Simulation summary

Calculations on a 2D sheet of In4TeSe2S with PBE+D3(BJ) (remark: doubtful) yield an electron affinity (EA) of 4.48 eV.
With LDA, we obtain for a 2D sheet of ScTeCl (+2.4% uniaxial strain in its plane, at right angles to a shortest lattice vector) an electron affinity (EA) of 5.10 eV.
Calculations on a sheet of AuBr with HSEsol yield an electron affinity (EA) of 3.08 eV.
Calculations on a 2D sheet of GeTe with PBEsol yield an electron affinity (EA) of 3.46 eV.
With PBEsol, we obtain for a sheet of Sn2SSe an electron affinity (EA) of 3.39 eV.
Calculations on a 2D sheet of PdTe2 with HSE06@PBE yield an electron affinity (EA) of 3.74 eV.
Calculations on a sheet of SnGeS2Se2 (-1% uniaxial strain along a shortest lattice vector) with MS2 yield an electron affinity (EA) of 5.45 eV.
Calculations on a sheet of HfSnS4 with HSE06 yield an electron affinity (EA) of 6.12 eV.
With LDA, we obtain for a sheet of Sn2Pb2S3Te (remark: doubtful) an electron affinity (EA) of 3.20 eV.
Calculations on a 2D sheet of WS2 with LDA yield an electron affinity (EA) of 3.93 eV.
Calculations on a 2D sheet of GaS (+1% uniaxial strain in its plane, at right angles to a shortest lattice vector, other dimensions held) with r²SCAN yield an electron affinity (EA) of 3.80 eV.
Calculations on a 2D sheet of Pb2SSe (-1.5% biaxial strain in its plane) with WC (remark: doubtful) yield an electron affinity (EA) of 3.06 eV.